DFT results

At the GGA-PBEsol level, LaInTe₂ [R3m] (uniaxially strained by +2% along [112̄0], zero transverse strain) (remark: doubtful) shows a relative permittivity ε_r (electronic contribution, averaged over directions) of 11.79 and a long-wavelength index of refraction (isotropic average) of 3.434.
At the LDA level, LaLuCu2O2Te2 [P4mm] shows a calculated band gap E_g of 1.05 eV.
At the LDA level, Sr2Ru4Si2AsP [Amm2] shows an enthalpy of formation of -0.79 eV per atom.
According to PET-OMat-S (machine-learned potential), Ba2Cu [Amm2] has a volume per atom of 43.8 Å³ per atom.
At the GGA-PBEsol level, Ta₂NbV₃Mn₆ [Cmmm] ((010)-plane biaxial strain: +1%) shows a volume per atom of 12.8 Å³ per atom.
According to HSE, CaIn2O4 [Fd-3m] has a calculated band gap E_g of 3.58 eV. In the lab, CaIn2O4 (Pnma) shows a band gap of 3.2 eV (powder, approximate, RuO2-loaded photocatalyst).
At the LMBJ level, LuYTl2Te3S [Pm] (on the lattice of LaYTl2Te3S) shows a calculated E_g (direct) of 1.825 eV.
According to vdW-DF2, Cs₂TiCl₄Br₂ [C2/m] (fixed Cs₂HfCl₄Br₂ cell) (remark: without LO-TO splitting) has a highest-frequency Γ mode without LO–TO splitting of 290 cm-1.
At the r²SCAN level, Y₄AsP₂Se [P2/m] ((001)-plane biaxial strain: +1.5%) shows a distance from Se to its farthest first-shell neighbor of 2.954 Å and a lattice strain Δd/d_0 of the (001) planes of -1.095 %.
At the LDA level, In₂Ga₄N₃Sb₃ [P3m1] (remark: doubtful: it includes the strain energy of another functional's geometry) shows an enthalpy of formation of 0.05 eV per atom.
According to r2SCAN+D4, CdZn₂S₂Se [Imm2] has a static dielectric constant ε_0 of 9.1.
According to rev-vdW-DF2, Ti₃TeSe₅ [P31m] has a volume per atom of 23.1 Å³ per atom.